| Compound | Case | Method | Remark | Result |
|---|---|---|---|---|
| N2H4* + O* → NH2NH* + OH* on the Mo/N-terminated β-Mo2N(001) surface | - | harmonic transition-state theory on r2SCAN+rVV10//rev-vdW-DF2 | the same calculation in rev-vdW-DF2 missed its lab check on barriers | log₁₀(k_−1/s⁻¹), reverse step, per site with θ = 1 for each reacting adsorbate, T = 300 °C 9.8 |
| V_S vacancy in freestanding 1L-WS2 (2H phase) at biaxial strain ε = +4% (tensile) | - | dielectric-dependent range-separated hybrid r2SCAN | such values missed their lab check | acceptor ionization energy (0/-) 1.67 eV; (0/-) level's depth below the conduction band minimum 0.23 eV; CTL (0/-1) w.r.t. vacuum -4.49 eV |
| wurtzite GaN with Zn on 16.7% of the cation sites and Ta on 8.33% of the cation sites | stress-free, one quasi-random Ga36Zn8Ta4N48 cell, uniform polarization reversal through the layered hexagonal structure | DFT (r2SCAN) | not checked against measurements | energy barrier for polarization reversal 380.4 meV per formula unit; energy of the switched state referenced to the as-built state, dopants staying on the same sites 1.5 meV per formula unit; P_s along c (ΔP/2) 130.8 μC/cm2 |
| gas-phase reaction BiH2I → BiH2 + I | - | a collision-limit estimate on ωB97M(2)//PBE0-D3(BJ) | not checked against measurements | upper bound on log10(k∞/s⁻¹) at 200 °C -5.8; upper bound on log10(k∞/s⁻¹) at 300 °C -2.1; upper bound on log10(k∞/s⁻¹) at 400 °C 0.5 |
| uncovered (111) face of rhodium | Cl atom (in Cl3Si; bonded to Si, and to Rh of the surface; one of 2 alike) of reacted SiCl4 (split into Cl3Si (on Rh) and Cl (on Rh)), adsorbed at an areal density of 1.01/nm² | PBEsol ΔSCF on r2SCAN+rVV10 geometries | its lab check passed, but had no case like this; other products may be lower | binding energy E_b of the chlorine 2p3/2 level with respect to the Fermi energy after calibration to one experimental line 199.06 eV |
| adsorbed SiH2Cl2 on W(110) | - | r2SCAN+rVV10//rev-vdW-DF2 | the same calculation in rev-vdW-DF2 missed its lab check; some starts fell apart, so it may be short-lived | E_ad (negative = bound) -3.16 eV; energy of formation from HCl(g), SiH4(g) and H2(g) -4.83 eV |
| the gas-phase dissociation AlBr3(CO)⁻ → AlBr2(CO)⁻ (as loosely held pieces) + Br | - | ωB97M-V//ωB97X-D3(BJ) | not checked against measurements | dissociation energy D_0 3.59 eV |
| amorphous 4:2:3 indium-gallium-zinc oxide | O atom (bonded to 4 In; 3.06 Å from the defect) at an O vacancy holding two H (charge +2; as one H on metal and a hydroxyl; the missing O was bonded to 3 In; nearest metals In at 2.1 Å, In at 2.5 Å, Zn at 2.8 Å, In at 2.9 Å and Zn at 3.4 Å) | LAK on r2SCAN geometries | such values missed their lab check; a learned potential made the glass | C_Q(¹⁷O) 1.96 MHz |